H-terminated Ge(100)-(2×1) (one H per dimer atom), etch step (*Ge)GeH3 + H(g) → *Ge• + GeH4(g) (H• breaking the last Ge-Ge back bond; once the site has reacted with 2 H2), lateral cell size: 1.28 nm² / r²SCAN+rVV10 (remark: may include the relief of strain in an etched pit) / change in perpendicular dipole moment per cell from the starting surface to the end of the step (positive towards the vacuum, any evolved gas removed) 0.01 e Å
α-cristobalite SiO<sub>2</sub>(101) slab terminated by 4.9 single Si–OH groups per nm² of surface, etch step (*O)3Si(CF3) + HF(g) → (*O)2SiF(CF3) + *OH (HF breaking the Si-O back bond), lateral cell size: 1.63 nm² / r²SCAN+rVV10 / change Δp in the outward component of the cell's electric dipole moment from the starting surface to the final state with products adsorbed 0.03 e Å
otherwise Cl-covered Si(001)-2×1, reaction H2O(g) → OH* + H* (dissociative adsorption) at the two atoms of one dimer (bare Si and bare Si), 2.36 nm² cell / r²SCAN+rVV10 / change in outward dipole moment per cell from the initial surface to the transition state 0.18 e Å / Hirshfeld atomic charge q of the O reaction center at the transition state -0.17 e / Hirshfeld atomic charge q of the H reaction center at the transition state 0.06 e / change in the cell's outward dipole (with the products adsorbed, from the surface before the step) 0.08 e Å